Calculated properties

Crystal, Space group, System, expt., Theory, Remark, Result
(11-20) GeSeSnTe surface, R3m, t_film = 4.2 Å, -, LDA, -, ionization potential (IP) 4.92 eV
β-trigermanium tetranitride, P6_3/m, "neutral V_Ge, 28-atom supercell, Ge-rich conditions", -, PBE, doubtful: it includes the strain energy of another functional's geometry, energy of formation 8.59 eV
(11-20) AlGaSb2 surface, R3m, t_film = 10.9 Å, -, PBEsol, -, CBM depth below vacuum 4.24 eV
ScInN2, Pmm2, -, -, PET-OMat-S+D3(BJ) (machine-learned potential), -, ΔH_f -0.97 eV atom⁻¹
(100) S2Sc2Se surface, I-4m2, t_film = 9.4 Å, -, r²SCAN, -, surface energy per unit area 0.80 J/m^2
W2SeTe3, Pm, "neutral H interstitial, 24-atom cell, from the pure elements", -, PBE+D3(BJ), -, energy of formation 0.59 eV
Bi4GeSnTe8, C2/m, -, -, r²SCAN, -, electron effective mass m* 0.15 mₑ
antimony orthophosphate, P2_1/m, "2D sheet, 1-layer slab", -, PBEsol+D3(BJ), -, calculated energy band gap 4.28 eV
MgZnO2, R3m, "(11-20) surface, 9.8 Å film", -, LDA, doubtful: it includes the strain energy of another functional's geometry, surface energy per unit area 1.35 J/m^2
AsGa2P, P3m1, "S_P, with 11.1% sulfur", -, PBEsol, -, unit-cell edge length a 3.925 Å; length of lattice vector c 6.437 Å; mean distance between the dopant and its 4 nearest neighbours 2.458 Å; ΔV/V (per-atom volumes) 0.651 %
(11-20) C2GaV surface, P6_3mc, t_film = 6.6 Å, -, PBEsol, -, ionization potential (IP) 4.34 eV
HfO8TiZr2, Fmm2, "S_O (4-fold site), 1 of 16 replaced", -, r²SCAN, -, unit-cell edge length a 7.221 Å; unit cell dimension b 7.375 Å; length of lattice vector c 10.89 Å; average distance from the dopant site to its nearest neighbor 2.405 Å; ΔV/V (per-atom volumes) 8.362 %
(100) Ag2NiSn surface, P4/nmm, t_film = 8.3 Å, -, r²SCAN, -, work function φ 4.38 eV
AsPPd2Sr, P4mm, -, -, PBE, -, unit-cell edge length a 4.268 Å; length of lattice vector c 5.373 Å
(100) NiRuSi2Zr surface, I-4m2, t_film = 7.7 Å, -, r2SCAN+rVV10, -, work function φ 4.61 eV
(101) Hf2N2O surface, I4/mmm, t_film = 3.7 Å, -, TPSS, doubtful: it includes the strain energy of another functional's geometry, surface energy per unit area 1.00 J/m^2
(111) L12 AuCu3 surface, -, t_film = 6.4 Å, -, PBEsol, -, work function φ 5.09 eV
VO2, -, "(100) film, about 9 Å thick, with Se for the outermost O", -, PBE, -, net spin moment 0.36 Bohr magnetons per atom
(11-20) C3Ta3Ti surface, R3m, t_film = 7.7 Å, -, PET-MAD-S 1.6 (machine-learned potential), -, surface energy per unit area 3.71 J/m^2
L12 Pd3Pt, Pm-3m, -, -, PBE, -, volume 15.3 Å3/atom
indium mononitride, -, "C_N, with 25% carbon", -, r²SCAN, doubtful, net μ_spin per cell 0.330 μB; highest spin magnetic moment among all atomic sites 0.104 μB
(100) epsilon-AuSn2 surface, -, t_film = 10.4 Å, -, PBEsol, -, surface energy per unit area 0.63 J/m^2
AlGe2SbTe5, P3m1, "neutral Li_i, 36 atoms/cell", -, rVV10, -, max. displacement of host atoms 0.212 Å
antifluorite Mg2Ge, Fm-3m, -, "a = 6.38 Å (antifluorite, 298 K)", PBEsol, -, unit-cell edge length a 6.363 Å
magnesium monoxide, I4/mmm, "N_O, -1.2% (001) epitaxial strain, dopant fraction 1/16", -, PBE, -, unit-cell edge length a 2.967 Å; length of lattice vector c 4.311 Å; mean distance between the dopant and its 6 nearest neighbours 2.141 Å; ΔV/V (per-atom volumes) 0.674 %
(010) AsPTa2 surface, Imm2, t_film = 5.1 Å, -, PBE, -, work function φ 4.24 eV
(010) C3Mo2W surface, Cm, t_film = 7.2 Å, -, r²SCAN, -, surface energy per unit area 3.67 J/m^2
B2 CoFe, -, -, "ordered moment = 2.9 μB (for Fe, ordered alloy, neutron diffraction and magnetometer)", revPBE, -, highest spin magnetic moment among all atomic sites 2.928 μB
NbW, Cmmm, -, -, PBE, -, density of states within about 0.2 eV of the Fermi energy 0.609 states/eV per atom; Fermi velocity averaged over the Fermi surface 7.660 10⁵ m/s
Cd3S2Se, Imm2, "(010) surface, 6.3 Å film", -, optB86b-vdW, -, CBM depth below vacuum 4.35 eV
(001) PdPtTe2 surface, C2/m, t_film = 6.8 Å, -, PBE, -, mean NN distance 2.584 Å; film thickness measured between the outermost atomic centers 5.343 Å; shortest interatomic distance 2.581 Å
BCMo4P2, P-3m1, -, -, PBE, -, unit-cell edge length a 3.211 Å; length of lattice vector c 11.49 Å